Computed values

Compound & Symmetry & System & Method & Result \\
\hline
RbPbI2Br & P4/mmm & at 2 GPa & rVV10 & m$_h$* (harmonic average over directions) 0.111 mₑ \\
ZrNiH$_2$ & Cmmm & - & PET-OMat-S (machine-learned potential) & lowest optical phonon frequency at Γ (imaginary shown as negative) -550.0 cm^-1 \\
ZrNi$_4$Ag & F$\bar{4}$3m & - & DFT-PBE & electronic density of states near the Fermi level (within about 0.2 eV) 0.650 states/eV per atom \\
SnTe$_2$ (tin ditelluride) & - & free-standing 2D crystal & HSEsol & conduction band minimum below the vacuum level 5.37 eV \\